DFT results

P21 HfZrO4(001) [ferroelectric hafnia (100)] on R-3m BaTiF6(10-10)
functional: r2SCAN+rVV10
interfacial work of separation: 0.973 J/m^2
shortest nearest-neighbour distance across the interface: 1.92 angstrom
interface dipole potential: 0.890 eV

AgNi in contact with a-HfO2
functional: r2SCAN
remark: a learned potential made the glass; this method failed a lab check: effective work function on HfO₂
WF_eff: 4.08 eV

ScAl3(110) on top of AlInAs2(112) [zincblende (110)]
functional: r2SCAN+rVV10
shortest nearest-neighbour distance across the interface: 2.64 angstrom
interface dipole potential: -1.07 eV

Fm-3m ThN(100) on Fm-3m Au(111)
functional: r2SCAN+rVV10
interfacial work of separation: 2.70 J/m^2
shortest nearest-neighbour distance across the interface: 3.07 angstrom
CPD: -2.83 eV